| Compound | System | Method | Remark | O 1s binding energy shift in the initial-state approximation, relative to the O mean in the pristine film [eV] | O 1s binding energy shift in the initial-state approximation, relative to the same atom without the defect [eV] |
|---|---|---|---|---|---|
| amorphous InGaZnO4 | O atom (bonded to 2 In, 1 Ga and 1 Zn; 3.01 Å from the defect) at interstitial H (charge +1; as a hydroxyl; nearest metals Ga at 2.6 Å, In at 2.6 Å, Zn at 2.6 Å, Zn at 2.9 Å and Ga at 3.2 Å) | r2SCAN | not checked against measurements; a learned potential made the glass; includes a lasting rearrangement of the glass; without the cell's charged background, about 0.2 eV higher per unit of positive charge; with the core hole its sign may differ | -0.30 | -0.94 |